DFT results

When Pd2ScSi2 [I4/mmm, tetragonal] is calculated with r2SCAN, the width of hyperbolic range is 0.00 eV and the mean interband ε2 from 800 to 2500 nm is 26.
When CaPd4Bi2 [P42/mnm] is calculated with r2SCAN, the width of hyperbolic range is 0.00 eV and the mean interband ε2 from 800 to 2500 nm is 46.
We ran r2SCAN on ScY3S4 [Cmmm, orthorhombic] and found that its width of hyperbolic range is 0.00 eV and its mean interband ε2 from 800 to 2500 nm is 3.0.
When La2Au3Zn4In [P-4m2] is calculated with r2SCAN, the width of hyperbolic range is 0.00 eV and the mean interband ε2 from 800 to 2500 nm is 37.